Calculated properties

When a Sb atom (in C6H18BiClSbSi2; bonded to 2 Si and Bi) of the adsorbed product of the step O-BiCl2* + Sb(SiMe3)3 → O-BiCl(Sb(SiMe3)2)* + SiMe3Cl (earlier: BiCl3 binds at O-H and loses Cl as HCl) on α-cristobalite SiO2(101) with 4.9 single silanols per nm² (coverage 0.61 per nm²) is calculated with r2SCAN ΔSCF on r2SCAN+rVV10 geometries (remark: not checked against measurements; the product may have lower forms; less sure, as electrons probably drifted into a level that the hole pulls down), the core-level Sb 3d5/2 binding-energy shift (relative to Sb bonded to 3 Si in gaseous Sb(SiMe3)3) is 0.19 eV and the final-state (screening) part of the Sb 3d5/2 shift (relative to Sb bonded to 3 Si in gaseous Sb(SiMe3)3) is -0.81 eV.